First-principles data

We ran r2SCAN+rVV10//rev-vdW-DF2 on the reaction Ir(C2H4)2(Cp)* → Ir(C2H4)2* + (Cp)* on Ir(111) precovered with 3.7 NH per nm² (slab area 1.61 × 10⁻¹⁴ cm² per cell) (remark: the same calculation in rev-vdW-DF2 missed its lab check on clean surfaces' barriers; the layer has a lower arrangement that the search missed; the search may have missed a lower arrangement of the layer; a lower path, on which other bonds change too, may exist; the clean surface's value is doubtful; the saddle is mainly another motion than the bond's breaking; it binds differently on the clean surface) and found that its transition-state destabilization relative to the clean surface, both energies referenced to the gas (positive = less stable) is 1.30 eV. When a Pd_Si center in 4H-silicon carbide (4H polytype, charge 0, spin 1, on the hexagonal site of Si, about Cs symmetry, nucleus: C with 4 Si at 1.88 to 1.89 Å, 4.75 Å from the atom with the most spin, mean of 6 alike) is calculated with r2SCAN on HSE06 geometries (remark: the ground state is unsure), the Voronoi spin population of the atom is 0.019 electrons. When the product complex of the gas-phase protolysis MoH2(EtCp)2 + N2H4 → MoH2(NH2NH)(EtCp) + EtCpH (singlet; EtCpH: 1-ethylcyclopentadiene) is calculated with PW6B95-D3(BJ)//ωB97X-D3(BJ) (remark: not checked against measurements), the 298 K enthalpy referenced to the isolated reactants is 94.0 kJ mol⁻¹. When the (Zr_Si + F_i) complex in α-quartz silica (P3_221) (charge 0, spin 1/2, about C1 symmetry, nucleus: Si with 4 O at 1.60 to 1.67 Å, 1.67 Å from the atom with the most spin) is calculated with r2SCAN on HSE06 geometries, the Voronoi spin population of the atom is -0.011 electrons. When a Pt atom (bonded to 4 C, and to 3 Rh of the surface) of intact adsorbed Pt(MeCp)Me3 on uncovered (111) face of rhodium (adsorbed at an areal density of 1.01/nm²) is calculated with r2SCAN on r2SCAN+rVV10 geometries (remark: partly dissociated, with a bond stretched by over 18%), the net Bader charge of the platinum atom in the ground state is 0.30 e, the atoms-in-molecules (AIM) charge on Pt with the core vacancy present and its charge counted is 0.24 e and the gain in QTAIM electron population of the adsorbate due to the core hole (exaggerates the charge transfer) is 0.94. When the band of the antisymmetric N-H stretch of weakly hydrogen-bonded NH2 bonded to Hf and Si (one mode per cell) at the reacting site before the step N-Hf(NH2)(NEtMe)2* + NH3 → N-Hf(NH2)2(NEtMe)* + HNEtMe (earlier: Hf(NEtMe)4 binds at N-H and loses NEtMe as HNEtMe, then NH3 replaces the grafted group's NEtMe with NH2, releasing HNEtMe) on β-Si3N4(0001) with 6.0 NH2 and 6.0 NH per nm² (1.5 nm² cell) is calculated with rev-vdW-DF2, the d_avg of the bonds involved in the stretching mode is 1.026 Å. We ran r2SCAN on HSE06 geometries on the (F_O + N_O) complex in bixbyite yttria (charge +1, spin 1/2, about C1 symmetry, nucleus: O with 4 Y at 2.26 to 2.30 Å, 2.95 Å from the atom with the most spin) (remark: in a test radical the isotropic part was over 25% off the all-electron value) and found that its a_iso(¹⁷O) is -5.72 MHz and its anisotropic ¹⁷O hyperfine coupling constant b (A∥ = a + 2b) is -4.41 MHz. When the reaction ZnI* → Zn* + I* on Mo(110) is calculated with rev-vdW-DF2 (remark: this method missed its lab check; a bond is so stretched that an adsorbate may be little more than its pieces), the reaction barrier measured from the adsorbed reactant is 0.00 eV. We ran PBEsol on interstitial B at the Σ11 (113)[1-10] symmetric tilt grain boundary in fluorite CoSi2 (1.07 solutes per nm² of boundary) (remark: not checked against measurements; the solute's site lies off the boundary plane) and found that its segregation energy from the same sort of site in bulk CoSi2 (negative if bound) at the most stable site is 0.00 eV. When MgZnO2 (Pmc2₁) with 3.12% H substitution for O (1.3×10²¹ cm⁻³) (ordered alloy, periodic array of neutral dopants, site beside 2 Mg and 2 Zn, at the undoped r2SCAN lattice, site symmetry m, no spin-orbit coupling) is calculated with r2SCAN (remark: the same calculation in HSE06 missed its lab check; another form is close in energy, and other methods may prefer it; the Fermi level is uncertain), the Fermi level position above the VBM is 3.664 eV and the blue shift of the absorption edge is 1.019 eV. When outward migration of atomic carbon at the aluminum-terminated (110) surface of Al3Ti (1.4 × 10¹⁴ C atoms/cm², migration from the most favorable site 2.15–5 Å deep to the most favorable one no deeper than 2.15 Å) is calculated with r2SCAN+rVV10 on rescaled rev-vdW-DF2 geometries (remark: not checked against measurements; a whole plane shifted sideways, so it may depend on the slab's size), the overall barrier height excluding zero-point energy is 1.97 eV. When the gas-phase ligand-exchange reaction WBr5 + SiCl4 → WBr4Cl + SiBrCl3 is calculated with ωB97X-D3(BJ), the entropy of activation at 298 K with respect to the free reactants (doublet channel, 1 bar standard state) is -187.8 J/(mol K) and the ZPE correction to the doublet barrier height measured from the isolated reactants is 1.6 kJ mol⁻¹.